3C-SiC [F-43m], W on C's site, charge +4, W relaxed off the site, like an interstitial beside a vacancy, no free-carrier scattering, 1e20 defects/cm³ / HSE06 (partly with r²SCAN force constants) + T-matrix and Boltzmann transport (remark: the same calculation in r2SCAN missed its lab check on dopants that give free carriers) / mean rate of pure mass-difference scattering of phonons by defects at 2 THz 4.0 ns⁻¹ / mean rate of pure mass-difference scattering of phonons by defects at 3 THz 50 ns⁻¹ / mean rate of pure mass-difference scattering of phonons by defects at 4 THz 700 ns⁻¹ / mean rate of pure mass-difference scattering of phonons by defects at 6 THz 140 ns⁻¹ / mean rate of pure mass-difference scattering of phonons by defects at 8 THz 67 ns⁻¹ / mean rate of pure mass-difference scattering of phonons by defects at 12 THz 78 ns⁻¹